Computed values

| Formula | Space group | Theory | Remark | Directionally averaged hole effective mass (harmonic mean) [m_0] |
|---|---|---|---|---|
| AlN | F-43m | MGGAC | doubtful | 0.713 |